According to ωB97X-D3(BJ), the gas-phase silylation Ga(CH3)3 + SiHCl3 → Ga(SiCl3)(CH3)2 + CH4 has a length of the reacting Ga–C bond in the first reactant of 1.97 Å, a Mayer bond index for the Ga-C bond that reacts in the first reactant of 1.03, a net charge on the Ga atom in reactant 1 by Hirshfeld partitioning of 0.52 e, a length of the reacting H–Si bond in the second reactant of 1.47 Å and a Mayer bond index for the H-Si bond that reacts in the second reactant of 0.94.